First-principles data

| Formula | Symmetry | System | Functional | Result | measured |
|---|---|---|---|---|---|
| NbFeTe2Se2 | P-6m2, no. 187 | - | rVV10 | single-crystal elastic constant C13 17.27 GPa; single-crystal elastic constant C33 60.11 GPa; single-crystal elastic constant C44 4.80 GPa; highest spin magnetic moment among all atomic sites 1.843 μB | - |
| wurtzite AlP | P63mc | - | DFT-PBE | single-crystal elastic constant C13 41.12 GPa; single-crystal elastic constant C33 168.0 GPa; single-crystal elastic constant C44 37.42 GPa | - |
| Cu2AsBr | R3m, no. 160 | - | PBE+D3 | single-crystal elastic constant C13 52.86 GPa; single-crystal elastic constant C33 135.7 GPa; single-crystal elastic constant C44 12.22 GPa; ν_VRH 0.421; polycrystalline P-wave velocity 3.406 km/s; transverse wave speed cT in a polycrystalline solid 1.259 km/s | - |
| TiZrC2 | P4/mmm | - | DFT-PBE | single-crystal elastic constant C13 106.7 GPa; single-crystal elastic constant C33 478.3 GPa; single-crystal elastic constant C44 157.7 GPa; ν_VRH 0.209; polycrystalline P-wave velocity 8.817 km/s; transverse wave speed cT in a polycrystalline solid 5.349 km/s | - |
| In3GaSe4 | P3m1 | - | PBE+D3(BJ) | single-crystal elastic constant C13 11.36 GPa; single-crystal elastic constant C33 37.65 GPa; single-crystal elastic constant C44 8.53 GPa; ν_VRH 0.270 | - |
| MoTiC2 | P4/mmm, no. 123 | - | DFT-PBEsol | single-crystal elastic constant C13 122.5 GPa; single-crystal elastic constant C33 729.1 GPa; single-crystal elastic constant C44 186.4 GPa; ν_VRH 0.219; polycrystalline P-wave velocity 9.368 km/s; transverse wave speed cT in a polycrystalline solid 5.621 km/s | - |
| Ru2NbTi | P4/mmm, no. 123 | - | DFT-PBEsol | single-crystal elastic constant C13 204.2 GPa; single-crystal elastic constant C33 334.2 GPa; single-crystal elastic constant C44 86.74 GPa | - |
| epsilon-HfH2 | I4/mmm | - | DFT-r2SCAN | single-crystal elastic constant C13 125.3 GPa; single-crystal elastic constant C33 191.6 GPa; single-crystal elastic constant C44 40.69 GPa; ν_VRH 0.423; polycrystalline P-wave velocity 4.052 km/s; transverse wave speed cT in a polycrystalline solid 1.481 km/s | - |
| AlLiSe2 | R-3m, no. 166 | - | DFT (LDA) | single-crystal elastic constant C13 22.39 GPa; single-crystal elastic constant C33 88.71 GPa; single-crystal elastic constant C44 32.29 GPa; ν_VRH 0.206; polycrystalline P-wave velocity 5.052 km/s; transverse wave speed cT in a polycrystalline solid 3.073 km/s | - |
| ordered In0.5Ga0.5Se | P-3m1, no. 164 | - | PBE+D3(BJ) | single-crystal elastic constant C13 10.94 GPa; single-crystal elastic constant C33 36.17 GPa; single-crystal elastic constant C44 8.93 GPa; ν_VRH 0.261 | - |
| Ta2CS | R-3m, no. 166 | - | DFT-PBEsol | single-crystal elastic constant C13 176.9 GPa; single-crystal elastic constant C33 367.1 GPa; single-crystal elastic constant C44 91.07 GPa; ν_VRH 0.301; polycrystalline P-wave velocity 5.403 km/s; transverse wave speed cT in a polycrystalline solid 2.884 km/s | - |
| AlIn2P2As | P3m1, no. 156 | - | DFT-r2SCAN | single-crystal elastic constant C13 38.59 GPa; single-crystal elastic constant C33 140.7 GPa; single-crystal elastic constant C44 31.40 GPa; ν_VRH 0.280; HV (empirical estimate) 5.505 GPa; polycrystalline P-wave velocity 5.202 km/s | - |
| TiAsCl | P3m1, no. 156 | - | DFT (LDA) | single-crystal elastic constant C13 11.70 GPa; single-crystal elastic constant C33 51.34 GPa; single-crystal elastic constant C44 14.60 GPa | - |
| AlScYN3 | P3m1, no. 156 | - | DFT-PBE | single-crystal elastic constant C13 86.90 GPa; single-crystal elastic constant C33 410.7 GPa; single-crystal elastic constant C44 113.0 GPa | - |
| HgZn3S2Se2 | P3m1 | - | PBE+D4 | single-crystal elastic constant C13 41.64 GPa; single-crystal elastic constant C33 116.8 GPa; single-crystal elastic constant C44 20.40 GPa; ν_VRH 0.334; polycrystalline P-wave velocity 4.101 km/s; transverse wave speed cT in a polycrystalline solid 2.049 km/s | - |
| In2Zn2O5 | P6_3/mmc, no. 194 | - | DFT-PBE | single-crystal elastic constant C13 80.25 GPa; single-crystal elastic constant C33 199.7 GPa; single-crystal elastic constant C44 42.03 GPa; ν_VRH 0.353; polycrystalline P-wave velocity 5.618 km/s; transverse wave speed cT in a polycrystalline solid 2.679 km/s | - |
| Hf2N2S | P63/mmc | - | DFT-PBEsol | single-crystal elastic constant C13 107.9 GPa; single-crystal elastic constant C33 284.8 GPa; single-crystal elastic constant C44 87.30 GPa; ν_VRH 0.309; polycrystalline P-wave velocity 5.397 km/s; transverse wave speed cT in a polycrystalline solid 2.835 km/s | - |
| YScGaN3 | P3m1 | - | DFT-PBEsol | single-crystal elastic constant C13 100.3 GPa; single-crystal elastic constant C33 378.1 GPa; single-crystal elastic constant C44 79.24 GPa; ν_VRH 0.319; polycrystalline P-wave velocity 7.174 km/s; transverse wave speed cT in a polycrystalline solid 3.697 km/s | - |
| GaIn2N3 | I4/mmm, no. 139 | on the lattice of Sc2GaN3 | DFT-PBEsol | single-crystal elastic constant C13 182.6 GPa; single-crystal elastic constant C33 452.5 GPa; single-crystal elastic constant C44 148.8 GPa; ν_VRH 0.277; polycrystalline P-wave velocity 7.241 km/s; transverse wave speed cT in a polycrystalline solid 4.024 km/s | - |
| CdSnSeTe | R3m, no. 160 | - | DFT (LDA) | single-crystal elastic constant C13 46.61 GPa; single-crystal elastic constant C33 75.95 GPa; single-crystal elastic constant C44 27.73 GPa; ν_VRH 0.326; polycrystalline P-wave velocity 3.590 km/s; transverse wave speed cT in a polycrystalline solid 1.823 km/s | - |
| AlScO3 | R3c, no. 161 | - | DFT-PBE | single-crystal elastic constant C13 89.77 GPa; single-crystal elastic constant C33 249.2 GPa; single-crystal elastic constant C44 95.89 GPa; ν_VRH 0.267; polycrystalline P-wave velocity 8.839 km/s; transverse wave speed cT in a polycrystalline solid 4.980 km/s | AlScO3 (perovskite, Pnma): longitudinal speed of sound 10.08 km/s (isotropic aggregate value), transverse speed of sound 5.72 km/s (isotropic aggregate value) |
| HgSiNBi | P3m1 | - | DFT-PBE | single-crystal elastic constant C13 25.96 GPa; single-crystal elastic constant C33 106.2 GPa; single-crystal elastic constant C44 5.68 GPa; ν_VRH 0.367; polycrystalline P-wave velocity 2.983 km/s; transverse wave speed cT in a polycrystalline solid 1.368 km/s | - |
| Al3PAsSb | P3m1, no. 156 | - | DFT-PBEsol | single-crystal elastic constant C13 36.50 GPa; single-crystal elastic constant C33 134.9 GPa; single-crystal elastic constant C44 31.40 GPa; ν_VRH 0.272; HV (empirical estimate) 5.492 GPa; polycrystalline P-wave velocity 5.722 km/s | - |
| ZrMoCN | P4/mmm, no. 123 | - | DFT-r2SCAN | single-crystal elastic constant C13 108.9 GPa; single-crystal elastic constant C33 520.0 GPa; single-crystal elastic constant C44 119.9 GPa; ν_VRH 0.253; polycrystalline P-wave velocity 8.120 km/s; transverse wave speed cT in a polycrystalline solid 4.669 km/s | - |
| Al2GaScN4 | P-42m, no. 111 | - | DFT-PBEsol | single-crystal elastic constant C13 151.3 GPa; single-crystal elastic constant C33 243.8 GPa; single-crystal elastic constant C44 109.5 GPa; ν_VRH 0.313; polycrystalline P-wave velocity 8.389 km/s; transverse wave speed cT in a polycrystalline solid 4.376 km/s | - |
| AlMo2Ir | P4/mmm, no. 123 | - | DFT-PBEsol | single-crystal elastic constant C13 195.7 GPa; single-crystal elastic constant C33 282.8 GPa; single-crystal elastic constant C44 168.9 GPa; direction-averaged ωp 3.746 eV; bare in-plane plasma frequency ωp,ab 4.335 eV; free-carrier plasma energy in the c direction 2.126 eV | - |
| GeSe2 | P-3m1, no. 164 | - | optB88-vdW | single-crystal elastic constant C13 23.28 GPa; single-crystal elastic constant C33 22.65 GPa; single-crystal elastic constant C44 8.52 GPa; ν_VRH 0.300 | - |
| VWN2 | P-3m1 | - | DFT (LDA) | single-crystal elastic constant C13 220.2 GPa; single-crystal elastic constant C33 908.0 GPa; single-crystal elastic constant C44 301.4 GPa; ν_VRH 0.240; polycrystalline P-wave velocity 7.828 km/s; transverse wave speed cT in a polycrystalline solid 4.580 km/s | - |
| Sn2AgIrHf2 | R3m, no. 160 | - | DFT (LDA) | single-crystal elastic constant C13 91.98 GPa; single-crystal elastic constant C33 236.6 GPa; single-crystal elastic constant C44 56.60 GPa; ν_VRH 0.306; polycrystalline P-wave velocity 4.352 km/s; transverse wave speed cT in a polycrystalline solid 2.302 km/s | - |
| TiS2 | P-3m1 | - | DFT (LDA) | single-crystal elastic constant C13 15.34 GPa; single-crystal elastic constant C33 65.86 GPa; single-crystal elastic constant C44 24.00 GPa; ν_VRH 0.197 | - |
| AgCuCl2 | P3m1 | - | DFT (LDA) | single-crystal elastic constant C13 60.18 GPa; single-crystal elastic constant C33 108.7 GPa; single-crystal elastic constant C44 5.93 GPa | - |
| AlGaInP3 | P3m1, no. 156 | - | DFT-PBE | single-crystal elastic constant C13 36.13 GPa; single-crystal elastic constant C33 148.4 GPa; single-crystal elastic constant C44 36.67 GPa; ν_VRH 0.257; HV (empirical estimate) 6.271 GPa; polycrystalline P-wave velocity 5.838 km/s | - |